First-principles data

triclinic Br2IInPb (space group P-1, no. 2); BEEF-vdW; formation energy: -0.81 eV per atom
tetragonal Nd2O5Se2Ti2 (space group I4/mmm, no. 139); HSE06; formation energy: -2.97 eV per atom
tetragonal Cs2I4Pt (space group P42/mnm, no. 136); r²SCAN+rVV10; formation energy: -1.06 eV per atom
TlCa2AsTe4 (space group P21/m); r2SCAN; formation energy: -1.00 eV per atom
LuPtSi (space group F-43m); r2SCAN; formation energy: -0.97 eV per atom
tetragonal BeH2Rh2 (space group I4/mmm, no. 139); r2SCAN; formation energy: -0.21 eV per atom
orthorhombic BeO6V2 (space group C222, no. 21); PBE; formation energy: -2.37 eV per atom
monoclinic F12HIr2Na5 (space group C2, no. 5), spin polarization neglected; r2SCAN; formation energy: -2.28 eV per atom
PbZnTe2 (space group P3m1); r2SCAN; formation energy: -0.47 eV per atom
orthorhombic LaNi2Rh2Sn (space group Cmmm, no. 65); r2SCAN; formation energy: -0.49 eV per atom
LiScAs (space group Pnma), no spin; r2SCAN; formation energy: -1.07 eV per atom
tetragonal GeK2O6U (space group P42/m, no. 84); r²SCAN+rVV10; formation energy: -2.60 eV per atom